When a surface Ta atom (bonded to 5 N, and to C of the adsorbate; 0.3 Å below the adsorbate-free surface's top heavy atom; one of 2 alike) beside intact adsorbed Mo(CO)6 on bare, distorted (100) surface of cubic TaN (coverage 0.65 per nm²) is calculated with r2SCAN+rVV10 (remark: the thin slab distorts; the surface is metastable, as it has a lower form), the shortest bond length Ta-N is 2.21 Å, the longest bond length Ta-N is 2.48 Å and the bond length Ta-C (to the adsorbate) is 2.03 Å.
When the gas-phase ligand exchange MoF6 + SiH3N(CH3)2 → Mo(N(CH3)2)F5 + SiH3F is calculated with transition-state theory with Eckart tunneling on ωB97M-V//ωB97X-D3(BJ) (remark: not checked against measurements; overstated, as the saddle lies below the reactants), the log10 of the rate constant in cm³ molecule⁻¹ s⁻¹ (100 °C, high-pressure limit) is -16.4, the log10 of the rate constant in cm³ molecule⁻¹ s⁻¹ (200 °C, high-pressure limit) is -16.4, the log10 of the rate constant in cm³ molecule⁻¹ s⁻¹ (300 °C, high-pressure limit) is -16.3 and the log10 of the rate constant in cm³ molecule⁻¹ s⁻¹ (400 °C, high-pressure limit) is -16.2.
When benzaldehyde adsorbed on diamond(100)-(2×1), with one H on each dimer atom (coverage 0.99 per nm², intact) is calculated with HSE06-D3//r2SCAN+rVV10 (remark: not checked against measurements), the adsorption energy (negative if bound) is -0.55 eV.
We ran rev-vdW-DF2 on the reaction Al(hfac)Cl* → AlCl* + hfac* on Al-terminated θ-CuAl2(001) (hfac: hexafluoroacetylacetonate) (remark: this method puts whole depositions too far uphill; the surface itself rearranges) and found that its reaction energy (each species adsorbed separately) is 0.30 eV.
We ran ωB97M-V/C-PCM//B3LYP-D4 on the Si-C bond-breaking step in wet etching of low-k SiCOH (modeled by the Si(OH)2F-CH3 cluster) by aqueous OH⁻ (3 further explicit waters, etchant at 1 mol/L, associative path) (remark: this method missed its lab check) and found that its Gibbs energy of the reactant complex relative to the separated reactants (25 °C) is -18.8 kJ/mol, its Gibbs energy of the first transition state relative to the separated reactants (Si-O forms and H transfer, 25 °C) is 29.4 kJ/mol, its Gibbs energy of the intermediate relative to the separated reactants (adduct, 25 °C) is -4.2 kJ/mol, its Gibbs energy of the second transition state relative to the separated reactants (Si-C breaks and 2 H transfers, 25 °C) is 113.8 kJ/mol and its Gibbs energy of the product complex relative to the separated reactants (25 °C) is -108.1 kJ/mol.
We ran rev-vdW-DF2//r2SCAN+rVV10 on the reaction O-H* + HfCl4 → O-HfCl3* + HCl on hydroxylated monoclinic HfO2(-111) slab with a terminal OH density of 2.3 nm⁻² and a bridging OH density of 2.3 nm⁻² (1.31 nm² cell) (remark: r2SCAN+rVV10 missed its lab check on barriers; the saddle may be that of another motion) and found that its activation barrier (from the adsorbed state) is 0.52 eV, its transition-state energy (relative to the separated reactants) is -1.96 eV and its largest barrier from a minimum on the path itself is 0.54 eV.
We ran r2SCAN on HSE06 geometries on interstitial N in alpha-Al2O3 in R-3c (charge 0, spin 1/2, about C1 symmetry, nucleus: Al with 5 O at 1.80 to 2.00 Å and 1 N at 2.04 Å, 2.04 Å from the atom with the most spin) and found that its quadrupole coupling eQVzz/h of ²⁷Al is -3.67 MHz and its net spin on the atom (in its Voronoi cell) is 0.029 electrons.
We ran HSE on Au on S's site in free-standing monolayer 2H-MoS2 (remark: such sites, shapes and spins missed their lab check) and found that its net spin moment (charge +1) is 0.0 μB, its distance from the Au atom to its nearest neighbour, Mo (charge +1) is 2.74 Å, its Bader charge of the Au atom (charge +1) is -0.13 e, its net spin moment (charge 0) is 1 μB, its distance from the Au atom to its nearest neighbour, Mo (charge 0) is 2.73 Å and its Bader charge of the Au atom (charge 0) is -0.17 e.